Calculated properties

PBEsol predicts that neutral Va_In (next to 1 Ge and 5 S) in GeIn4S3 (space group I4/mmm) (32 atoms/cell) has a density of states within about 0.4 eV of the Fermi level of 0.220 states/eV per atom.